First-principles data

HSE06 run on h-MgO (P63/mmc) finished: calculated band gap = 5.05 eV [expt.: MgO (Fm-3m): band gap 7.7 eV (direct, optical)]
r²SCAN run on CsGeF3 (No. 11) finished: mean electronic relative permittivity = 2.322, long-wavelength refractive index (mean over directions) = 1.524
PBEsol run on SrInAlGe2 (No. 156) (remark: doubtful) finished: resistivity at 300 K = 57.2 μΩ cm
PBEsol run on Hf2ZrCu (No. 123) finished: elastic constant C13 = 99.90 GPa, elastic constant C33 = 159.2 GPa, elastic constant C44 = 65.01 GPa, Drude plasma energy (mean over directions) = 3.497 eV, Drude plasma energy (in the basal plane) = 3.838 eV, Drude plasma energy (along c) = 2.686 eV
r²SCAN run on CsRbSe2 (Pmc21) finished: static permittivity = 7.6
PBEsol run on Pb3Sn2Se2Te3 (R3m) (remark: without LO-TO splitting) finished: top optical phonon = 140 cm⁻¹
PBEsol run on Zr2AuC (No. 166) finished: resistivity times mean free path, ρλ (mean over directions) = 10.86 10⁻¹⁶ Ω m², resistivity times mean free path, ρλ (in the basal plane) = 9.546 10⁻¹⁶ Ω m², resistivity times mean free path, ρλ (along c) = 14.99 10⁻¹⁶ Ω m², Poisson's ratio (Hill average) = 0.305, longitudinal speed of sound in a polycrystal = 5.107 km/s, transverse speed of sound in a polycrystal = 2.705 km/s
PBEsol run on CsKZnSiTe4 (I222) finished: bulk modulus = 19 GPa